* FeC6Sn2N6 (P-3): HSE06+D3 theoretical band gap 4.90 eV
* RhPt8Pd2 (100) surface (C2/m, No. 12), 13.6 Å thick: r2SCAN+SOC (remark: doubtful: it includes the strain energy of another functional's geometry) surface formation energy 1.95 J/m2
* Zr2NbAu (P4/mmm, No. 123): PBEsol N(E) within ~0.4 eV of EF 1.004 states/eV per atom
* HfFePtAl (F-43m), neutral Hf-on-Al antisite, 32-atom cell, from the pure elements: SevenNet-0 (machine-learned potential) formation enthalpy 1.15 eV
* MgIn2Te4 (magnesium indium telluride) (Ama2, No. 40): HSE06 harmonic mean of the directional hole effective masses 0.469 m₀
* Zr6PdBi2 (P31m), Sn substituting for Bi, 1 in 6: r2SCAN N(E) within ~0.4 eV of EF 0.720 states/eV per atom
* YAg2Al2 (P4/nmm): PET-OMAD-S (machine-learned potential) isotropic shear modulus μ (Hill approximation) 28.74 GPa, Young's modulus (Voigt–Reuss–Hill average) 77.77 GPa, elastic tensor component C11 104.6 GPa, elastic tensor component C12 71.63 GPa, elastic tensor component C13 82.63 GPa, elastic tensor component C33 115.1 GPa
* Fe5Ir (P4/mmm, No. 123): r2SCAN+rVV10 magnetic moment per atom 2.45 Bohr magnetons per atom
* Ba2AgIn7 (C222), Zn substituting for In (site 1 of 5), 1 in 21: r2SCAN+SOC N(E) within ~0.4 eV of EF 0.372 states/eV per atom
* ScRhCuSi2 (I-4m2, No. 119): SOGGA (remark: doubtful: it includes the strain energy of another functional's geometry) enthalpy of formation -0.80 eV per atom
* Ta6C5 (C2/m, No. 12): r2SCAN N(E) within ~0.4 eV of EF 0.304 states/eV per atom
* Zr3Rh2PdAl3 (P-62m): PBEsol elastic tensor component C33 158.8 GPa, elastic tensor component C44 84.60 GPa, isotropic Poisson ratio (VRH) 0.357, polycrystalline longitudinal sound velocity 5.525 km/s, transverse elastic wave velocity in the polycrystal 2.605 km/s, θD from elastic constants 339.6 K
* Li2MgIrO4 (P2/m, No. 10), neutral lithium vacancy (V_Li) (site 2 of 2), supercell of 32 atoms: rMS-RPBEl N(E) within ~0.4 eV of EF 0.339 states/eV per atom, spin polarization around the Fermi energy -56.60 %, net spin magnetisation per cell 4.792 μ_B, highest spin magnetic moment among all atomic sites 0.712 μ_B
* CaIn2Ga2 (100) surface (I4/mmm, No. 139), 9.1 Å thick: r2SCAN N(E) within ~0.2 eV of EF 0.434 states/eV per atom
* Rh2PdSn (I4/mmm, No. 139): PET-OMAD-S (machine-learned potential) compression modulus 198 GPa
* VW2GeSi5 (I4mm), (110) surface, 9.0 Å film: HSE06 (remark: doubtful: it includes the strain energy of another functional's geometry) surface formation energy 2.44 J/m2